amorphous oxide with a metal composition of In:Ga:Zn = 3:1:1, O atom (neighbours Zn at 1.90 Å (which has 4 O), In at 2.15 Å (5 O), Zn at 2.17 Å (4 O), In at 2.20 Å (5 O); 2.13 Å from the defect) at an O vacancy holding one H (charge +1; as H on metal; the missing O was bonded to 2 In and 2 Zn; nearest metals Zn at 1.5 Å, In at 2.2 Å, In at 2.3 Å, Zn at 2.3 Å and Zn at 3.4 Å) by HSE06 on r²SCAN geometries (remark: such values missed their lab check; a learned potential made the glass) -> ¹⁷O quadrupole coupling constant (C_Q) -1.67 MHz, electric field gradient asymmetry parameter 0.36
amorphous oxide with a metal composition of In:Ga:Zn = 1:1:2, O atom (bonded to 1 In and 2 Ga; to 1 In, 1 Ga and 1 Zn without the defect; 2.48 Å from the defect) at interstitial H (charge -1; as H on metal; nearest metals Zn at 1.6 Å, In at 1.9 Å, Ga at 2.5 Å, Ga at 3.0 Å and Ga at 3.4 Å) by LAK on r²SCAN geometries (remark: such values missed their lab check; a learned potential made the glass; usually not the lowest form at this charge; includes a lasting rearrangement of the glass) -> ¹⁷O quadrupole coupling constant (C_Q) 4.90 MHz
In-Zn-O in the amorphous phase (In:Zn at. ratio 1:3), O atom (bonded to 4 Zn; 2.75 Å from the defect) at an O vacancy holding one H (charge -1; as H on metal; the missing O was bonded to 1 In and 3 Zn; nearest metals Zn at 1.9 Å, Zn at 2.0 Å, Zn at 2.1 Å, In at 2.2 Å and Zn at 3.1 Å) by r²SCAN (remark: such values missed their lab check; a learned potential made the glass; it may ionize in a larger cell; metals trap two of the electrons, and in HSE06 such forms are almost never as stable as charge +1) -> ¹⁷O quadrupole coupling constant (C_Q) -1.78 MHz, electric field gradient asymmetry parameter 0.41
amorphous oxide with a metal composition of In:Ga:Zn = 2:1:3, O atom (bonded to 2 In, 1 Ga and 1 Zn; 3.15 Å from the defect) at an O vacancy (charge 0; the missing O was bonded to 2 In and 2 Zn; nearest metals In at 1.3 Å, Zn at 2.1 Å, In at 2.4 Å, Zn at 3.1 Å and Zn at 3.1 Å) by HSE06 on r²SCAN geometries (remark: such values missed their lab check; a learned potential made the glass) -> ¹⁷O quadrupole coupling constant (C_Q) -2.67 MHz
amorphous oxide with a metal composition of In:Ga:Zn = 3:2:1, O atom (bonded to 2 In and 2 Ga; 4.00 Å from the defect) at an O vacancy with one H 6.8 Å away (charge +1; as H on metal; the missing O was bonded to 2 In, 1 Ga and 1 Zn; the metals nearest to the vacant site are Zn at 1.9 Å, In at 1.9 Å, Ga at 2.3 Å, In at 2.5 Å and In at 3.4 Å) by r²SCAN (remark: such values missed their lab check; a learned potential made the glass; includes a lasting rearrangement of the glass) -> ¹⁷O quadrupole coupling constant (C_Q) -3.58 MHz, electric field gradient asymmetry parameter 0.83
Ga-Zn-O in the amorphous phase (Ga:Zn at. ratio 1:5), O atom (bonded to 4 Zn; 3.20 Å from the defect) at an O vacancy (charge 0; the missing O was bonded to 1 Ga and 3 Zn; nearest metals Zn at 1.6 Å, Ga at 1.6 Å, Zn at 2.4 Å, Zn at 2.4 Å and Ga at 3.2 Å) by LAK on r²SCAN geometries (remark: such values missed their lab check; a learned potential made the glass) -> ¹⁷O quadrupole coupling constant (C_Q) -1.79 MHz
In-Zn-O in the amorphous phase (In:Zn at. ratio 1:2), O atom (bonded to 4 Zn; 3.41 Å from the defect) at interstitial H (charge -1; as H on metal; nearest metals Zn at 1.6 Å, Zn at 1.9 Å, In at 2.2 Å, Zn at 3.0 Å and In at 3.4 Å) by HSE06 on r²SCAN geometries (remark: such values missed their lab check; a learned potential made the glass; usually not the lowest form at this charge) -> ¹⁷O quadrupole coupling constant (C_Q) 3.48 MHz
Ga2O3 with an amorphous structure, O atom (bonded to 3 Ga; 3.29 Å from the defect) at an O vacancy (charge +2; the missing O was bonded to 3 Ga; nearest metals Ga at 1.7 Å, Ga at 2.1 Å, Ga at 2.8 Å, Ga at 3.1 Å and Ga at 3.6 Å) by LAK on r²SCAN geometries (remark: such values missed their lab check; a learned potential made the glass; includes a lasting rearrangement of the glass) -> ¹⁷O quadrupole coupling constant (C_Q) 6.03 MHz
In-Ga-O in the amorphous phase (In:Ga at. ratio 1:1), O atom (bonded to 1 In and 2 Ga at 1.85 to 2.08 Å), defect-free, quenched sample 5 by r²SCAN (remark: such values missed their lab check; a learned potential made the glass) -> ¹⁷O quadrupole coupling constant (C_Q) 3.96 MHz, electric field gradient asymmetry parameter 0.70
In-Ga-O in the amorphous phase (In:Ga at. ratio 2:1), O atom (neighbours Ga at 1.90 Å (which has 5 O), In at 2.10 Å (4 O), In at 2.25 Å (6 O); 2.46 Å from the defect) at an O vacancy with one H 4.1 Å away (charge -1; as H on metal; the missing O was bonded to 1 In and 2 Ga; the metals nearest to the vacant site are In at 1.6 Å, In at 1.6 Å, In at 2.9 Å, In at 3.2 Å and Ga at 3.5 Å) by HSE06 on r²SCAN geometries (remark: such values missed their lab check; a learned potential made the glass; metals trap two of the electrons, and in HSE06 such forms are almost never as stable as charge +1) -> ¹⁷O quadrupole coupling constant (C_Q) 4.27 MHz, electric field gradient asymmetry parameter 0.61
amorphous oxide with a metal composition of In:Ga:Zn = 1:4:1, O atom (bonded to 3 Ga at 1.84 to 1.88 Å), defect-free, quenched sample 5 by r²SCAN (remark: such values missed their lab check; a learned potential made the glass) -> ¹⁷O quadrupole coupling constant (C_Q) 5.41 MHz, electric field gradient asymmetry parameter 0.32
InGaZnO4 with an amorphous structure, O atom (bonded to 3 Ga; 2.90 Å from the defect) at interstitial H (charge -1; as H on metal; nearest metals Ga at 1.7 Å, Zn at 1.7 Å, Zn at 2.7 Å, Ga at 3.3 Å and Ga at 3.3 Å) by LAK on r²SCAN geometries (remark: such values missed their lab check; a learned potential made the glass; usually not the lowest form at this charge; includes a lasting rearrangement of the glass) -> ¹⁷O quadrupole coupling constant (C_Q) 3.45 MHz
Ga-Zn-O in the amorphous phase (Ga:Zn at. ratio 2:1), O atom (bonded to 2 Ga and 1 Zn; 3.57 Å from the defect) at interstitial H (charge +1; as a hydroxyl; nearest metals Ga at 2.3 Å, Zn at 2.6 Å, Zn at 2.6 Å, Ga at 3.0 Å and Zn at 3.3 Å) by HSE06 on r²SCAN geometries (remark: such values missed their lab check; a learned potential made the glass; the sign means little, as η is near 1) -> ¹⁷O quadrupole coupling constant (C_Q) 4.54 MHz
In-Zn-O in the amorphous phase (In:Zn at. ratio 5:1), O atom (bonded to 4 In; 3.84 Å from the defect) at an O vacancy holding two H (charge 0; as two H on metals; the missing O was bonded to 3 In; nearest metals In at 2.0 Å, In at 2.3 Å, In at 2.5 Å, Zn at 2.9 Å and In at 3.4 Å) by r²SCAN (remark: such values missed their lab check; a learned potential made the glass) -> ¹⁷O quadrupole coupling constant (C_Q) 2.42 MHz, electric field gradient asymmetry parameter 0.55
amorphous oxide with a metal composition of In:Ga:Zn = 3:1:2, O atom (bonded to 3 In and 1 Ga; 3.10 Å from the defect) at an O vacancy (charge 0; the missing O was bonded to 1 In and 2 Zn; nearest metals Zn at 1.7 Å, Zn at 1.8 Å, In at 1.8 Å, In at 3.2 Å and Ga at 3.5 Å) by r²SCAN (remark: such values missed their lab check; a learned potential made the glass) -> ¹⁷O quadrupole coupling constant (C_Q) 2.84 MHz, electric field gradient asymmetry parameter 0.40
amorphous oxide with a metal composition of In:Ga:Zn = 2:3:1, O atom (bonded to 1 In, 2 Ga and 1 Zn; to 1 In and 2 Ga without the defect; 3.64 Å from the defect) at an O vacancy (charge +2; the missing O was bonded to 2 Ga and 1 Zn; nearest metals Ga at 2.0 Å, Zn at 2.1 Å, Zn at 2.7 Å, Ga at 3.2 Å and Ga at 3.2 Å) by HSE06 on r²SCAN geometries (remark: such values missed their lab check; a learned potential made the glass; includes a lasting rearrangement of the glass) -> ¹⁷O quadrupole coupling constant (C_Q) 3.63 MHz
Ga-Zn-O in the amorphous phase (Ga:Zn at. ratio 1:1), O atom (bonded to 1 Ga and 2 Zn; 3.94 Å from the defect) at an O vacancy holding one H (charge -1; as H on metal; the missing O was bonded to 2 Ga and 1 Zn; nearest metals Zn at 1.7 Å, Ga at 1.9 Å, Zn at 2.5 Å, Zn at 3.0 Å and Ga at 3.1 Å) by r²SCAN (remark: such values missed their lab check; a learned potential made the glass; metals trap two of the electrons; includes a lasting rearrangement of the glass) -> ¹⁷O quadrupole coupling constant (C_Q) 4.77 MHz, electric field gradient asymmetry parameter 0.54
Ga-Zn-O in the amorphous phase (Ga:Zn at. ratio 1:2), O atom (bonded to 4 Zn; 3.63 Å from the defect) at an O vacancy holding two H (charge +2; as one H on metal and a hydroxyl; the missing O was bonded to 4 Zn; nearest metals Zn at 1.8 Å, Zn at 1.9 Å, Zn at 2.1 Å, Zn at 2.4 Å and Zn at 3.4 Å) by r²SCAN (remark: such values missed their lab check; a learned potential made the glass) -> ¹⁷O quadrupole coupling constant (C_Q) 2.12 MHz, electric field gradient asymmetry parameter 0.54
In-Zn-O in the amorphous phase (In:Zn at. ratio 2:1), O atom (bonded to 4 In; 3.91 Å from the defect) at an O vacancy (charge +2; the missing O was bonded to 3 In; nearest metals In at 2.3 Å, In at 2.3 Å, In at 2.4 Å, Zn at 3.1 Å and In at 3.6 Å) by HSE06 on r²SCAN geometries (remark: such values missed their lab check; a learned potential made the glass) -> ¹⁷O quadrupole coupling constant (C_Q) -2.32 MHz
amorphous oxide with a metal composition of In:Ga:Zn = 1:3:6, O atom (bonded to 4 Zn; 3.98 Å from the defect) at interstitial H (charge -1; as a hydroxyl; nearest metals Ga at 2.3 Å, Zn at 2.3 Å, Zn at 2.6 Å, Zn at 2.7 Å and Zn at 2.8 Å) by HSE06 on r²SCAN geometries (remark: such values missed their lab check; a learned potential made the glass; metals trap two of the electrons, and in HSE06 such forms are almost never as stable as charge +1) -> ¹⁷O quadrupole coupling constant (C_Q) 1.53 MHz
In-Ga-O in the amorphous phase (In:Ga at. ratio 1:2), O atom (bonded to 2 In and 1 Ga; 2.81 Å from the defect) at an O vacancy holding one H (charge +1; as H on metal; the missing O was bonded to 1 In and 3 Ga; nearest metals Ga at 1.9 Å, Ga at 1.9 Å, Ga at 2.4 Å, In at 2.7 Å and Ga at 3.2 Å) by LAK on r²SCAN geometries (remark: such values missed their lab check; a learned potential made the glass) -> ¹⁷O quadrupole coupling constant (C_Q) 4.78 MHz
amorphous Ga-Zn oxide (Ga:Zn = 5:1), O atom (of a hydroxyl; neighbours Ga at 1.92 Å (which has 5 O), Ga at 1.95 Å (4 O); H at 0.989 Å; 0.99 Å from the defect) at interstitial H (charge +1; as a hydroxyl; nearest metals Ga at 2.4 Å, Ga at 2.4 Å, Ga at 2.4 Å, Ga at 2.5 Å and Ga at 2.9 Å) by r²SCAN (remark: such values missed their lab check; a learned potential made the glass) -> ¹⁷O quadrupole coupling constant (C_Q) 5.59 MHz, electric field gradient asymmetry parameter 0.70
amorphous In-Ga-Zn oxide (In:Ga:Zn = 2:1:2), O atom (bonded to 1 In, 1 Ga and 1 Zn; 2.46 Å from the defect) at interstitial H (charge +1; as a hydroxyl; nearest metals Zn at 2.4 Å, In at 2.7 Å, In at 2.7 Å, In at 2.8 Å and Zn at 2.9 Å) by r²SCAN (remark: such values missed their lab check; a learned potential made the glass) -> ¹⁷O quadrupole coupling constant (C_Q) 4.48 MHz, electric field gradient asymmetry parameter 0.49
In-Ga-O in the amorphous phase (In:Ga at. ratio 1:5), O atom (bonded to 2 In and 1 Ga; 2.80 Å from the defect) at an O vacancy holding one H (charge -1; as H on metal; the missing O was bonded to 1 In and 2 Ga; nearest metals Ga at 1.3 Å, Ga at 1.8 Å, In at 2.4 Å, Ga at 3.1 Å and Ga at 3.6 Å) by HSE06 on r²SCAN geometries (remark: such values missed their lab check; a learned potential made the glass; the structure isn't a minimum in HSE06; it may ionize in a larger cell; metals trap two of the electrons, and in HSE06 such forms are almost never as stable as charge +1) -> ¹⁷O quadrupole coupling constant (C_Q) 6.23 MHz
In2O3 with an amorphous structure, O atom (bonded to 3 In; 3.34 Å from the defect) at interstitial H (charge -1; as a hydroxyl; nearest metals In at 2.4 Å, In at 2.6 Å, In at 2.6 Å, In at 2.9 Å and In at 2.9 Å) by LAK on r²SCAN geometries (remark: such values missed their lab check; a learned potential made the glass; it may ionize in a larger cell; metals trap two of the electrons, and in HSE06 such forms are almost never as stable as charge +1; includes a lasting rearrangement of the glass) -> ¹⁷O quadrupole coupling constant (C_Q) 3.88 MHz
amorphous oxide with a metal composition of In:Ga:Zn = 5:1:6, O atom (bonded to 1 In and 2 Zn; 2.89 Å from the defect) at interstitial H (charge +1; as a hydroxyl; nearest metals In at 2.5 Å, In at 2.6 Å, In at 2.7 Å, Ga at 2.7 Å and Zn at 3.0 Å) by r²SCAN (remark: such values missed their lab check; a learned potential made the glass) -> ¹⁷O quadrupole coupling constant (C_Q) 4.62 MHz, electric field gradient asymmetry parameter 0.53
amorphous oxide with a metal composition of In:Ga:Zn = 10:1:1, O atom (bonded to 3 In and 1 Ga; 2.65 Å from the defect) at interstitial H (charge -1; as H on metal; nearest metals Zn at 1.9 Å, Ga at 2.0 Å, In at 2.1 Å, In at 3.1 Å and In at 3.1 Å) by HSE06 on r²SCAN geometries (remark: such values missed their lab check; a learned potential made the glass; usually not the lowest form at this charge) -> ¹⁷O quadrupole coupling constant (C_Q) 2.21 MHz
amorphous oxide with a metal composition of In:Ga:Zn = 1:3:2, O atom (neighbours Ga at 1.91 Å (which has 4 O), Zn at 1.96 Å (4 O), Zn at 2.11 Å (4 O), In at 2.20 Å (5 O); 2.18 Å from the defect) at an O vacancy (charge +2; the missing O was bonded to 3 Ga and 1 Zn; nearest metals Ga at 2.1 Å, Ga at 2.3 Å, Ga at 2.3 Å, Zn at 2.4 Å and Ga at 3.0 Å) by HSE06 on r²SCAN geometries (remark: such values missed their lab check; a learned potential made the glass) -> ¹⁷O quadrupole coupling constant (C_Q) -2.46 MHz, electric field gradient asymmetry parameter 0.89